PBEsol gives a (100)-oriented CoPSe surface (space group P21/c) (16.6 Å slab) a calculated smallest direct gap of 0.306 eV. HSE06 predicts that a neutral tantalum-site vacancy (6-fold site) in CN2Ta2W (space group P1) (vs. pure elements, 36 atoms/cell) (remark: doubtful: it includes the strain energy of another functional's geometry) has an E_form of 5.09 eV. HSE06 gives TaW4Mo5 (space group P4/mmm) a calculated band gap of 0.00 eV. PBEsol gives a (110)-oriented Al2FeRh surface (space group P4/mmm) (8.2 Å slab) an E_surf of 2.37 J m-2. r2SCAN gives a (111)-oriented Br6Cs2Mn surface (space group Fm-3m) (12.2 Å slab) an electron affinity of 5.42 eV. r2SCAN predicts that Mo substituting for Rh in Rh (space group Fm-3m) (1 in 27) has a cell length a of 3.805 Å, a mean dopant-site bond length (CN = 12) of 2.660 Å and a change in cell volume per atom of 0.389 %. In the lab, BaI2O6 (C2/c) shows a formation enthalpy of -997.5 kJ/mol (298 K). vdW-DF-cx gives BaI2O6 (space group C2/c) (remark: doubtful: it includes the strain energy of another functional's geometry) a ΔEf of -1.01 eV/atom. BEEF-vdW predicts that a substitutional lanthanum impurity at the barium site in BaCu (space group R-3m) (substitution level 1/14) (remark: doubtful: it includes the strain energy of another functional's geometry) has a substitutional energy of 0.30 eV. BEEF-vdW predicts that Al8CaMg3 (space group P3m1) has a D(E) averaged from about 0.4 eV below to about 0.4 eV above EF of 0.435 states/eV per atom. PBEsol gives a neutral hydrogen-site vacancy (site 2 of 2) in H4Li3Rh (space group Cmcm) (48 atoms per supercell) (remark: doubtful: the result may have an error that comes from the set-up or the analysis) a largest local spin magnetic moment μ_spin of 0.168 μ_B. HSE06 predicts that a neutral Sc vacancy (site 3 of 3) in YSc3Cu4 (space group P4/mmm) (32-atom cell, from the pure elements) (remark: doubtful: it includes the strain energy of another functional's geometry) has an E_form of 2.93 eV. r2SCAN gives Sn substituting for Al in Ti2AgAl3 (space group R-3m) (1 in 12) a substitutional energy of 1.03 eV. HSE06 predicts that Au substituting for Zn in Hg3ZnS2Se2 (space group Cmm2) (1 in 4) (remark: doubtful: it includes the strain energy of another functional's geometry) has a substitutional energy of 2.74 eV. HSE06+D3 predicts that a sheet of GeSSe (space group P21/c) (2 layers) has a mean nearest-neighbour (NN) spacing of 2.265 Å, a thickness between the outermost atoms of 9.680 Å and an average layer-to-layer distance of 6.448 Å. HSE06 predicts that CdK2S4Sn (space group C2) has a calculated smallest direct gap of 3.017 eV and a hole effective mass (harmonic mean over directions) of 1.008 m_e. PBEsol gives a neutral tellurium-site vacancy in Na2O6TeTi (space group R3) (40 atoms per supercell) a net μ_spin per cell of 6 μ_B and a largest local spin magnetic moment μ_spin of 0.813 μ_B. PBEsol predicts that Br6Cs2Ge (space group Fm-3m) has an electron effective mass m* of 0.36 m_e. LDA predicts that a (100)-oriented AlCu2LaMg surface (space group I-4m2) (4.1 Å slab) (remark: doubtful) has a D(E) averaged from about 0.2 eV below to about 0.2 eV above EF of 0.925 states/eV per atom. r2SCAN predicts that a substitutional platinum impurity at the silicon site in Mn5Si3-type Si3Zr5 (substitution level 1/12) has a D(E) averaged from about 0.4 eV below to about 0.4 eV above EF of 0.586 states/eV per atom. PET-MAD-S 1.6 (machine-learned potential) predicts that Ga substituting for Cd in AgCuCdGeSe4 (space group I-4) (1 in 4) has a substitutional energy of 0.59 eV. LDA predicts that Sb substituting for As (site 1 of 2) in Ga3NPAs (space group Cm) (1 in 6) has a D(E) averaged from about 0.4 eV below to about 0.4 eV above EF of 0.051 states/eV per atom. r2SCAN+D3(BJ)-ATM+SOC gives a substitutional yttrium impurity at the calcium site in CaO4Ti2 (space group Cmcm) (substitution level 1/6) (remark: doubtful: it includes the strain energy of another functional's geometry) a substitutional energy of 0.03 eV. HSE06 predicts that a substitutional scandium impurity at the yttrium site (8-fold site) in Ge3Y5 (space group P63/mcm) (substitution level 1/20) has a D(E) averaged from about 0.4 eV below to about 0.4 eV above EF of 0.423 states/eV per atom. PBEsol gives the (010) surface of SrZnGa (space group Imm2) (11.3 Å film) (remark: doubtful) a D(E) averaged from about 0.2 eV below to about 0.2 eV above EF of 0.504 states/eV per atom. HISS predicts that a (110)-oriented Co2CuPt2 surface (space group Imm2) (8.5 Å slab) (remark: doubtful: it includes the strain energy of another functional's geometry) has an E_surf of 1.38 J m-2. HSEsol gives the (10-11) surface of MgZn2N2 (space group P-3m1) (5.1 Å film) (remark: doubtful: it includes the strain energy of another functional's geometry) an E_surf of 1.21 J m-2. rMS-RPBEl predicts that a substitutional hafnium impurity at the magnesium site in wurtzite MgTe (substitution level 1/18) has a net μ_spin per cell of 1.998 μ_B and a largest local spin magnetic moment μ_spin of 1.143 μ_B. PBEsol predicts that a (010)-oriented B2CaRh2 surface (space group Fddd) (9.2 Å slab) has a work function φ of 4.31 eV. r2SCAN+SOC gives Cd5S2Se2Te (space group Cm) (remark: doubtful: it includes the strain energy of another functional's geometry) a ΔEf of -0.73 eV/atom. PBEsol gives Ni4Rh (space group I4/mmm) an atomic volume of 11.1 Å³ per atom. optPBE-vdW gives a (100)-oriented Al5HfRh2 surface (space group I4/mmm) (4.1 Å slab) (remark: doubtful: it includes the strain energy of another functional's geometry) an E_surf of 1.87 J m-2. HSE06 gives a substitutional germanium impurity at the mercury site in Cu2HgS4Si (space group Pmn21) (substitution level 1/4) a substitutional energy of 0.72 eV.